DFT results

GGA-PBEsol gives beta-antimony tetroxide [C2/c] a hole conductivity effective mass (directional harmonic mean) of 1.265 m0.
GGA-PBE predicts that Fe2GaAl [P4/mmm] has a Voigt-Reuss-Hill Poisson ratio ν_VRH of 0.282, an aggregate compressional wave velocity V_P of 6.418 km/s, an aggregate shear-wave velocity V_S of 3.535 km/s and a Debye characteristic temperature from elastic data of 512.5 K.
PET-OMAD-S+D3(BJ) (machine-learned potential) gives rhombohedral LaGaO3 [R-3c] (+2.4% biaxial strain in the (0001) plane, other dimensions held) an E_strained − E_unstrained of 15.49 meV per atom and a mean in-plane stress σ_∥ (positive = tensile) of 8.082 GPa.
GGA-PBEsol gives Ga₃NP₂ [P3m1] a bulk modulus B of 99 GPa.
MACE-MPA-0+D3(BJ) (machine-learned potential) gives lithium bismuthate [R3̄c] a bulk modulus B of 114 GPa.
PET-OMAD-S (machine-learned potential) gives NbW₆ [C2/m] a frequency of the lowest Γ-point optical mode (negative values denote imaginary frequencies) of 90.57 cm-1.
GGA-PBE predicts that spinel hafnium(IV) nitride has an effective mass of electrons of 0.25 m0.
MACE-MPA-0 (machine-learned potential) predicts that η-Cu₂In [P6₃/mmc] has a mean atomic volume of 15.5 Å^3/atom.
GGA-PBE predicts that Hf₉WCr₃As [P6₃/mmc] has a largest on-site spin moment of 0.000 μ_B.
r²SCAN predicts that Hf₂NbSiO₈ [Cmm2] (at the lattice parameters of Hf₂TiSiO₈) (remark: doubtful) has an average DOS within approximately ±0.4 eV of the Fermi level of 0.234 states/eV per atom.
GW (G0W0 from PBE) gives alpha-quartz silica a calculated energy gap of 8.85 eV. As measured, it has a band gap of 9.0 eV (quartz, approximate).
PBE+D3(BJ) predicts that Cd3SSeTe [P1] (Cm order with 71% unlike pairs) has a mean atomic volume of 29.6 Å^3/atom.
GGA-PBE gives PbHfO₂S [P4/mmm] (at a pressure of 9 GPa) a calculated E_g (direct) of 1.424 eV.
PBEsol0 predicts that zinc-blende CdSe [F-43m] (+2% biaxial strain in the (001) plane, other dimensions held) has a calculated E_g (direct) of 1.709 eV. As measured, unstrained CdSe (sphalerite, F-43m) has a band gap of 1.7 eV (300 K, direct).
PET-MAD-S 1.6 (machine-learned potential) predicts that a sheet of ZrS2 has an average in-plane Young's modulus Y_2D of 74.03 N/m.
r²SCAN gives aluminum tantalate [I4̄m2] a calculated E_g (direct) of 3.001 eV.